DFT results

When BaBe3O4 [P-62c] is calculated with r2SCAN, the conduction-band effective mass is 0.52 m0.
We ran PBE on Ta2W3CN4 [P3m1] and found that its atomic volume is 10.7 A^3/atom.